Computed values

Task: estimate the RPBE result for 7 atomic layers of N-terminated rocksalt TaN(111) between CsCl-type IrAl(110) leads (bottom/middle/top, surface cell ratio 8:12:8, ε_max = 3.2%, in-plane rotation of close-packed rows between adjacent crystals 7° (lower interface), 7° (upper interface)) (remark: the same calculation in r2SCAN missed its lab check; an idealized interface; a layer is distorted or partly rebuilt; counted to the lower form of the bare face).
Answer: work of adhesion at the bottom IrAl/TaN interface 1.01 J/m2 and work of adhesion between TaN and upper IrAl 0.84 J/m2

Task: estimate the RPBE result for the C40 TaSi2(0001) / 4 atomic planes of hcp Ru(0001) / C40 TaSi2(0001) junction (listed from the bottom up, matched at 1:3:1 surface cells, strained by up to 1.3%, close-packed rows parallel) (remark: the same calculation in r2SCAN missed its lab check; an idealized interface; a layer is distorted or partly rebuilt; a lower structure may exist).
Answer: work of adhesion (between the lower TaSi2 and the Ru) 4.42 J/m²